Computed values

Crystal  System  Theory  Remark  Passivation reaction energy (negative if exothermic) exchanging atoms with α-rhombohedral B and Ge (Fermi level at mid-gap of Ge) [eV]
B atom on the Ge dangling-bond site, back-bonded to two Ge and one O, near the HfO₂/Ge(001) interface  0.3 Å into the Ge from interface 2, the lower (001) face of Ge against HfO2  HISS  one site in one model; not checked against measurements  0.06